DFT results

Crystal	Symmetry	Method	Volume per atom [Å^3/atom]
Fe3Si2O8	C2/m	r2SCAN+U	10.1
Lu2O2IBr	P2/m	HSEsol	21.5